Calculated properties

crystal; space group; system; functional; remark; result
reaction Al(CH3)2(Cp)* → Al(CH3)(Cp)* + CH3* on Al-terminated θ-CuAl2(001); -; -; harmonic transition-state theory on optB88-vdW//rev-vdW-DF2; "the same calculation in rev-vdW-DF2 missed its lab check on barriers; an adsorbate's ring lies on the surface, and has nearly left its metal"; "log10 k_f(200 °C) in s⁻¹ 12.6; log10 k_f(300 °C) in s⁻¹ 12.7; log10 k_f(400 °C) in s⁻¹ 12.8"
amorphous 4:1:1 indium-gallium-zinc oxide; -; "In atom (bonded to 6 O; 3.79 Å from the defect) at an O vacancy (charge 0; the missing O was bonded to 3 In; nearest metals In at 1.5 Å, In at 2.3 Å, In at 2.8 Å, In at 3.8 Å and In at 3.9 Å)"; LAK on r2SCAN geometries; "such values missed their lab check, which had only other elements; a learned potential made the glass; includes a lasting rearrangement of the glass; the sign means little, as η is near 1"; ¹¹⁵In nuclear quadrupole coupling constant (C_Q) 190 MHz
Ge(100)-(2×1) with two H atoms per dimer, one at each end; -; "Cl atom (bonded to Ge of the surface; one of 2 alike) of reacted Cl2 (split into 2 × Cl (on Ge)), coverage 0.78 per nm²"; PBEsol ΔSCF on r2SCAN+rVV10 geometries; other products may be lower; E_B(Cl 2p3/2) (adsorbate-free surface E_vac = 0, calibrated to one experimental line) 203.18 eV
amorphous oxide of Ga and Zn in the atomic ratio 2:1; -; O atom (neighbours Ga at 1.81 Å (which has 4 O), Ga at 1.86 Å (4 O), Zn at 1.91 Å (4 O)), defect-free, quenched sample 7; r2SCAN ΔSCF; "not checked against measurements; a learned potential made the glass"; core-electron binding energy shift ΔCEBE of O 1s from the O mean in the defect-free film 0.68 eV
polar orthorhombic (Pca21) Hf0.5Zr0.5O2 with Ce on 6.25% of the cation sites; -; clamped to the polar phase's (001) plane at +3% biaxial strain, in its own lowest orientation, one quasi-random Hf15Zr15Ce2O64 cell; HSE06 on r2SCAN+rVV10 geometries; not checked against measurements; total energy difference with respect to the Pca2_1 ferroelectric film -20.9 meV per formula unit
4H-SiC; P63mc; Mg on Si's site next to vanadium (V, which isn't a vacancy) on Si's site, 4H polytype, charge -2, spin 1/2, on the quasi-cubic site of Si and the quasi-cubic site of Si, about C1 symmetry, nucleus: Mg with 4 C at 2.08 to 2.11 Å, part of the defect, 3.04 Å from the atom with the most spin; r2SCAN on HSE06 geometries; the isotropic part lacks core polarization; "²⁵Mg isotropic hyperfine coupling constant 0.94 MHz; ²⁵Mg axial hyperfine parameter b (A∥ = a + 2b) 0.30 MHz"
cubic W; Im-3m, #229; [0-11] step (for a miscut toward (100)) on the (211) surface, unreconstructed, one layer high, from the vicinal (411) surface with terraces 4.6 Å wide; DFT-PBEsol; -; "reduction in step energy per period due to relaxation 27 meV; excess broken bonds over the flat terrace per repeat unit of the step edge (bond length ≤ 3.28 Å) 0.67; translational period parallel to the ledge 4.46 Å; height of the surface step 1.29 Å"
Ni-doped coincidence interface between Ru(0001) and Ti(0001); -; one solute atom per 1.01 nm², matched at 16:13 surface cells, rotated by 13.9°, Ti strained by 2.2% and 2.2%; DFT-PBEsol; "not checked against measurements; an idealized interface, with no sites tried inside the Ti"; minimum segregation energy over all sites, relative to a substitutional site in bulk Ru (negative if bound) -0.61 eV
P21/c monoclinic phase of HfO2 with Sr dopants on 3.12% of cation sites and Mo co-dopants on 3.12%; -; stress-free, one quasi-random Hf30SrMoO64 cell; DFT-PBEsol; -; "ε_r^S (static, mean) 19.4; lowest principal static κ at fixed strain 15.7; intermediate principal value of the clamped static dielectric tensor 20.2; largest principal low-frequency dielectric constant, clamped (fixed strain) 22.2"
monoclinic Ga2O3; -; F_{O}–v_{Ga} complex, charge -1, spin 1/2, on the Ga site with 4 O at a mean 1.84 Å and the O site with 3 Ga at a mean 1.91 Å, about Cs symmetry, nucleus: F with 2 Ga at 1.95 to 1.96 Å, part of the defect, 7.44 Å from the atom with the most spin; DD-PBE0 on HSE06 geometries; -; "isotropic ¹⁹F hyperfine coupling constant 0.29 MHz; anisotropic ¹⁹F hyperfine constant b (A∥ = a + 2b) -0.22 MHz; N↑ − N↓ in the atom's Voronoi cell 0.000 electrons"
gaseous Co(EtCp); -; name: (ethylcyclopentadienyl)cobalt; binary-encounter-Bethe (BEB) theory on G0W0 levels//ωB97X-D3(BJ); not checked against measurements; "total cross section for ionization by electron impact at 50 eV 21.9 Å²; total cross section for ionization by electron impact at 70 eV 23.2 Å²; total cross section for ionization by electron impact at 100 eV 22.9 Å²; total cross section for ionization by electron impact at 200 eV 18.8 Å²; total cross section for ionization by electron impact at 500 eV 11.5 Å²; total cross section for ionization by electron impact at 1000 eV 7.15 Å²"
interfacial diffusion of Zr at the Cu(111)/α-Al2O3(0001) coincidence interface with Al termination; -; matched at 13:4 surface cells, rotated by 13.9°, Al2O3 strained by -4.2% and -4.2%; DFT-PBEsol; "the same calculation in r2SCAN missed its lab check; an idealized interface; the cell's two interfaces act on each other across the thin layer"; "relative stability of substitutional Zr (energy above the lowest-energy Zr state there) 0.43 eV; relative stability of the Zr_Cu–V_Cu pair (energy above the most stable Zr state there) 0.00 eV"
baddeleyite-type HfO2; -; S_{O}–v_{O} complex, charge +1, spin 1/2, on the O site with 3 Hf at a mean 2.08 Å and the O site with 3 Hf at a mean 2.08 Å, about C1 symmetry, nucleus: O with 4 Hf at 2.10 to 2.29 Å, 2.15 Å from the atom with the most spin; DFT-HSE06; -; "a_iso(¹⁷O) -8.29 MHz; ¹⁷O anisotropic HFCC A_aniso (A∥ = A_iso + 2A_aniso) -4.01 MHz; nuclear quadrupole coupling constant of ¹⁷O 0.80 MHz; asymmetry of the EFG tensor 0.53; N↑ − N↓ in the atom's Voronoi cell 0.063 electrons; atomic s spin population ρ_s (PAW sphere) 0.001 electrons"
amorphous InGaZnO4 (cooled at 3 K/ps); -; O atom (neighbours Ga at 1.84 Å (which has 4 O), Ga at 1.97 Å (5 O), In at 2.15 Å (6 O)), defect-free, quenched sample 8, 1 eV broadening, energy scale calibrated to ZnO's measured peak; r2SCAN with half a core hole; "not checked against measurements; a learned potential made the glass"; "oxygen K-edge photoabsorption cross section at peak 1 of 4 0.96 Mb; absolute height of the 2nd of 4 peaks in the oxygen K-edge absorption spectrum 0.89 Mb; O K-edge XAS peak height (absolute cross section, 3rd of 4 peaks) 1.01 Mb; oxygen K-edge X-ray absorption cross section at peak 4 of 4 0.55 Mb"
amorphous 5:1:3 indium-gallium-zinc oxide; -; "O atom (neighbours Ga at 1.82 Å (which has 4 O), Zn at 1.99 Å (4 O), In at 2.10 Å (5 O); 2.57 Å from the defect) at an O vacancy (charge +2; the missing O was bonded to 2 In and 1 Ga; nearest metals In at 1.4 Å, In at 2.5 Å, Zn at 2.9 Å, Ga at 3.0 Å and Zn at 3.3 Å), 1 eV broadening, energy scale calibrated to ZnO's measured peak"; r2SCAN with a full core hole; "such values missed their lab check; a learned potential made the glass; includes a lasting rearrangement of the glass"; "rising-edge energy at 0.25 Mb in the O K-edge absorption spectrum 531.65 eV; centre of gravity of the oxygen K-edge X-ray absorption spectrum over 528–548 eV 538.55 eV; 1st peak energy in O K-XANES (of 4 peaks) 534.3 eV; energy of the 2nd of 4 peaks in the O K-edge XANES 537.5 eV; energy of the 3rd of 4 peaks in the O K-edge XAS spectrum 541.2 eV; energy of the 4th of 4 peaks in the oxygen K-edge X-ray absorption spectrum 546.9 eV"
amorphous In-Zn oxide (In:Zn = 2:1); -; O atom (bonded to 3 In and 1 Zn at 1.98 to 2.11 Å), defect-free, quenched sample 7; r2SCAN with semicore states; "such values missed their lab check; a learned potential made the glass"; C_Q(¹⁷O) 1.74 MHz
Ga vacancy with added 3 H near the interface of SiO2 on the polar faces of GaN; -; 3.3 Å into the GaN from interface 1, the Ga face, (0001), of GaN against SiO2; DFT-r2SCAN; "one site in one model; not checked against measurements"; final-minus-initial energy of the passivation reaction, exchanging atoms with molecular H2, at E_F = E_v + E_g/2 of GaN -6.23 eV
clean Ru(0001); -; "band of the antisymmetric N-C stretch of CH3 bonded to N (mixed with the rock of CH3 bonded to N; the higher in wavenumber of 2 such; 4 modes per cell) at the reacting site after the step Ta(NMe2)5 → Ta(NMe2)4* + NMe2*, 1.0 nm² cell"; r2SCAN+rVV10; "such values missed their lab check in r2SCAN+rVV10; the product may have lower forms"; intensity-weighted band centre (harmonic) 1161 cm-1
Al2O3-covered, gallium-terminated GaAs(001); -; "added Mg atom (bonded to 3 O at 1.94 to 2.02 Å and 1 As at 2.48 Å; 0.2 Å into the amorphous Al2O3 from the interface) at a Ga dangling bond (backed by two As and one O) with Mg in place of the Ga (charge +2; 0.2 Å into the amorphous Al2O3 from the interface) in a stack"; PBEsol ΔSCF on HSE06 geometries; "atoms' shifts narrowly missed their lab check; one small model of the interface; includes a wider rearrangement of the stack; atoms move off their sites; the defect has rebonded away from its first site"; Mg 2p line position on the binding-energy scale (GaAs VBM at zero, calibrated to one measured line) 49.81 eV
exchange reaction AlH(CH3)2(g) + SiCl(CH3)3(g) → AlH(CH3)Cl(g) + Si(CH3)4(g); -; -; ωB97M-V//ωB97X-D3(BJ); not checked against measurements; "reaction enthalpy ΔH_r (298 K) -55.0 kJ mol⁻¹; Gibbs free energy of reaction at 100 °C and 1 bar -49.0 kJ mol⁻¹; Gibbs free energy of reaction at 200 °C and 1 bar -47.7 kJ mol⁻¹; Gibbs free energy of reaction at 300 °C and 1 bar -46.4 kJ mol⁻¹; Gibbs free energy of reaction at 400 °C and 1 bar -45.2 kJ mol⁻¹"
B2H6 adsorbed on fluorinated anatase TiO2(101), with 5.2 terminal F and 5.2 bridging F per nm²; -; coverage 0.86 per nm², intact; r2SCAN+rVV10; -; "adsorbate net charge from Bader analysis 0.02 e; E_vac(after adsorption) − E_vac(before adsorption) -0.02 eV"
hexagonal gallium nitride (GaN); P6_3mc, #186; substitutional Cu on the Ga site at a pure-edge threading dislocation (b = a), Burgers vector 1/3⟨11-20⟩, line along [0001], glide plane (1-100), core structure: 8 ring, one defect per 10.4 Å of line; dielectric-dependent r2SCAN hybrid on r2SCAN geometries; "the same calculation in r2SCAN missed its lab check in Si; the clean core has a lower form, which was corrected for"; E_b to the dislocation (q = -1, E_b > 0 attractive) 1.45 eV
amorphous In-Ga-Zn oxide (In:Ga:Zn = 1:1:4); -; Ga atom (bonded to 4 O at 1.85 to 1.90 Å), defect-free, quenched sample 5; LAK on r2SCAN geometries; "such values missed their lab check; a learned potential made the glass; the sign means little, as η is near 1"; quadrupole interaction constant C_Q of the ⁷¹Ga nucleus -10.5 MHz
the reaction (CH3)2NNH2* → CH3N(CH2)NH2* + H* on Rh(111) precovered with 2.5 Me-amd per nm²; -; 1.57 nm² cell, Me-amd: N,N'-dimethylacetamidinate; rev-vdW-DF2; "this method missed its lab check on clean surfaces' barriers; the clean surface's cell may differ in width"; coverage-induced shift of the transition-state energy from its clean-surface value, both relative to the gas phase 0.62 eV
aqueous [Cr(C2O4)(OH)(H2O)3]; -; "octahedral, quartet, ligand bound by 2 carboxyl O; ligand, in any protonation state: oxalate"; B3LYP-D4/C-PCM with no outer waters; -; "d(O–H) of the most positively charged hydrogen 0.972 Å; ZPVE 300.7 kJ mol⁻¹; CN of Cr 6"
substitutional gallium (Ga_Hf) near the interface in an amorphous HfO2-on-InGa3Zn2O8 stack, both layers amorphous; -; 6.1 Å into the amorphous HfO2 from interface 1, at a site bonded to 7 O; DFT-HSE06; "one site in one model; includes a wider rearrangement of the stack; involves a charge at which the stack's own anions bond to each other; this method missed its lab check; includes rebonding"; ΔQ between the relaxed geometries of charge states +1 and -1 15.4 amu^½ Å
interstitial H near the interface of HfO2 on In-terminated InAs(001); -; 7.1 Å into the InAs from interface 2, the lower cation-terminated (001) face of InAs against HfO2, bonded to 1 As at charge +1, bonded to 1 In at charge -1; TASK; "one site in one model; one charge is only metastable; its depth differs with its charge; the same calculation in HSE06 missed its lab check"; "E_t − E_v (+1/0), InAs 1.36 eV; E_t − E_v (+1/-1), InAs 0.79 eV"
magnesium oxide (MgO); -; Tc_{Mg}, charge +2, spin 3/2, about Oh symmetry, nucleus: Tc with 6 O at 2.02 Å, part of the defect and with the most spin; DFT-HSE06; not checked against measurements; quadrupole coupling constant C_Q of ⁹⁹Tc 0.00 MHz
hexagonal titanium aluminum nitride (Ti2AlN); P6_3/mmc, #194; antimony diffusing by the vacancy mechanism, on Al's site, paired with a vacancy of Al; DFT-r2SCAN; "this method missed its lab check; diffusion in real samples may be far faster"; diffusion activation energy at the equilibrium vacancy concentration, bulk Al reference 3.65 eV
aqueous cleavage of the Si-O bond of Si(OSiH3)2(O⁻)-OSiH3 (a cluster model of SiO2 in an alkali) by H3PO4; -; 3 further explicit waters, etchant at 1 mol/L, associative path; PBE0-D3(BJ)/SMD//B3LYP-D4; this method missed its lab check; "Gibbs energy change ΔG for forming the prereaction complex from the separated reactants at 25 °C -49.3 kJ mol⁻¹; G(TS1) − G(separated reactants) for Si–O formation at 25 °C -10.0 kJ mol⁻¹; ΔG of the adduct intermediate with respect to the separate reactants at 25 °C -23.0 kJ mol⁻¹; Gibbs free energy of TS2 (Si–O bond cleavage with H transfer) relative to the separated reactants at 25 °C 9.7 kJ mol⁻¹; ΔG(separated reactants → product complex) at 25 °C -47.0 kJ mol⁻¹"
gaseous c-C4H8; -; name: cyclobutane; binary-encounter-Bethe (BEB) theory on G0W0 levels//ωB97X-D3(BJ); not checked against measurements; "rate coefficient for ionization by electron impact (Maxwell–Boltzmann distribution, k_BT_e = 2 eV) 1.8e-16 m³/s; rate coefficient for ionization by electron impact (Maxwell–Boltzmann distribution, k_BT_e = 3 eV) 1.8e-15 m³/s; rate coefficient for ionization by electron impact (Maxwell–Boltzmann distribution, k_BT_e = 5 eV) 1.3e-14 m³/s; rate coefficient for ionization by electron impact (Maxwell–Boltzmann distribution, k_BT_e = 10 eV) 7.5e-14 m³/s"
otherwise H-covered Si(001)-2×1, with its top layer of Ge; -; band of the wag of SiH2 bonded to two Ge (one mode per cell) at the reacting site before the step SiH2* → Si* + H2(g) (bridging the two atoms of one dimer (Ge and Ge)), 2.4 nm² cell; DFT-PBEsol; -; harm. freq. 548 cm-1